According to MACE-MPA-0 (machine-learned potential), Ge substituting for B in SrB2PtO6 [R-3] (1 in 8) has an energy of substitution of 2.41 eV.
According to DFT (PBEsol), neutral antisite Te on the In sublattice in KInTe2 (potassium indium telluride) [I4/mcm] (vs. pure elements, 32 atoms/cell) has an E_form of 2.12 eV.
According to HSE12s, Nb2CN [Cmc21] has a calculated electronic band gap of 0.00 eV.
At the r2SCAN meta-GGA level, Cs2SrSn2S4 (cesium strontium tin sulfide) [C2/m] shows a reciprocal of the direction-averaged inverse hole effective mass of 0.666 m0.
According to HSE03, the neutral C interstitial in ScCoNiGe2 (scandium cobalt nickel germanide) [I-4m2] (periodic cell with 25 atoms) has a density of states within about 0.4 eV of the Fermi energy of 0.274 states/eV per atom, an electron spin polarization in an energy window around E_F of 0.94 %, a total spin moment m_s of the cell of 7.972 μ_B and a highest spin moment of any atom of 1.605 μ_B.
According to PET-OMAD-S (machine-learned potential), MgCd5S2Se4 [Cm] has a θ_D from elastic constants of 194.7 K.
According to DFT (PBEsol), a substitutional Cd impurity at the Mn site in quadruple perovskite YMn3Al4O12 (sublattice concentration 1/6) (remark: not the ground state) has an energy of substitution of 2.92 eV.
At the r2SCAN+D3(BJ) level, a neutral native H interstitial in TaTe2H [R3m] (vs. pure elements, 28 atoms/cell) shows an E_form of 1.97 eV.
According to r2SCAN meta-GGA, a (10-10) film of CaZnPb intermetallic (approximately 12 Å thick) has a calculated electronic band gap of 0.00 eV.
At the r2SCAN+rVV10 level, the (001) surface of LaCrS3 [Pnma] (19.4 Å film) shows a highest spin moment of any atom of 2.925 μ_B.
According to DFT (PBEsol), the (100) In2SeS surface [P2/m] (9.3 Å thick film) has a surface energy γ of 0.49 J m⁻².
According to PET-MAD-S 1.6 (machine-learned potential), the (100) face of MgIn2Ga2 intermetallic [P4/mbm] (10.8 Å thick film) has a surface energy γ of 0.56 J m⁻².